With HSE, we obtain for wurtzite AlN with Mg on 8.33% of the cation sites and Ti on 8.33% of the cation sites (stress-free, one quasi-random Al40Mg4Ti4N48 cell, single domain) (remark: not checked against measurements) a second-order elastic constant C11 of 368 GPa, a second-order elastic constant C12 of 142 GPa, a second-order elastic constant C13 of 117 GPa, a second-order elastic constant C33 of 310 GPa and a second-order elastic constant C44 of 113 GPa.

With HSE, we obtain for wurtzite GaN with substitutional Be on 18.8% of cations, charge-compensated by N vacancies on 6.25% of the N sublattice (stress-free, one quasi-random Ga39Be9N45 cell, single domain) (remark: not checked against measurements) a second-order elastic constant C11 of 318 GPa, a second-order elastic constant C12 of 119 GPa, a second-order elastic constant C13 of 92 GPa, a second-order elastic constant C33 of 349 GPa and a second-order elastic constant C44 of 87 GPa.

Calculations on wurtzite AlN with Y on 33.3% of the cation sites ((0001) film at -3% biaxial strain, one quasi-random Al32Y16N48 cell, single domain) with r²SCAN+rVV10 (remark: not checked against measurements) yield a second-order elastic constant C11 of 258 GPa, a second-order elastic constant C12 of 138 GPa, a second-order elastic constant C13 of 134 GPa, a second-order elastic constant C33 of 281 GPa and a second-order elastic constant C44 of 49 GPa.

Calculations on the polar Pca2₁ phase of Hf$_{0.5}$Zr$_{0.5}$O$_{2}$ with 6.25 cat.% Er and compensating vacancies on 1.56% of O sites ((001) film at -2% biaxial strain, one quasi-random Hf15Zr15Er2O63 cell, single domain, axis 1 the long one and 3 along the polarization as counted from fluorite) with GGA-PBEsol (remark: not checked against measurements) yield a second-order elastic constant C11 of 420 GPa, a second-order elastic constant C22 of 380 GPa, a second-order elastic constant C33 of 401 GPa, a second-order elastic constant C23 of 145 GPa, a second-order elastic constant C13 of 141 GPa and a second-order elastic constant C12 of 194 GPa.

Calculations on wurtzite Al0.75Sc0.25N with Si on 12.5% of the cation sites and compensating vacancies on 4.17% of the cation sites (stress-free, one quasi-random Al28Sc12Si6N48 cell, single domain) with r²SCAN (remark: not checked against measurements) yield a second-order elastic constant C11 of 311 GPa, a second-order elastic constant C12 of 139 GPa, a second-order elastic constant C13 of 112 GPa, a second-order elastic constant C33 of 249 GPa and a second-order elastic constant C44 of 105 GPa.

Calculations on the polar Pca2₁ phase of HfO$_{2}$ with 6.25 cat.% Sc and compensating vacancies on 1.56% of O sites ((111) film at +1% biaxial strain, one quasi-random Hf30Sc2O63 cell, single domain, axis 1 the long one and 3 along the polarization as counted from fluorite) with r²SCAN+rVV10 (remark: not checked against measurements) yield a second-order elastic constant C11 of 365 GPa, a second-order elastic constant C22 of 397 GPa, a second-order elastic constant C33 of 400 GPa, a second-order elastic constant C23 of 126 GPa, a second-order elastic constant C13 of 104 GPa and a second-order elastic constant C12 of 138 GPa.

Calculations on Ce-doped polar orthorhombic Hf$_{0.5}$Zr$_{0.5}$O$_{2}$ (Pca2₁) with Ce on 6.25% of cation sites ((111) film at -3% biaxial strain, one quasi-random Hf15Zr15Ce2O64 cell, single domain, axis 1 the long one and 3 along the polarization as counted from fluorite) with DFT-LDA (remark: not checked against measurements) yield a second-order elastic constant C11 of 452 GPa, a second-order elastic constant C22 of 420 GPa, a second-order elastic constant C33 of 380 GPa, a second-order elastic constant C23 of 151 GPa, a second-order elastic constant C13 of 165 GPa and a second-order elastic constant C12 of 205 GPa.

Calculations on the polar Pca2₁ phase of ZrO$_{2}$ with 12.5 cat.% Sc and 12.5 cat.% Nb (stress-free, one quasi-random Zr24Sc4Nb4O64 cell, single domain, axis 1 the long one and 3 along the polarization as counted from fluorite) with HSE (remark: not checked against measurements) yield a second-order elastic constant C11 of 289 GPa, a second-order elastic constant C22 of 381 GPa, a second-order elastic constant C33 of 379 GPa, a second-order elastic constant C23 of 118 GPa, a second-order elastic constant C13 of 71 GPa and a second-order elastic constant C12 of 103 GPa.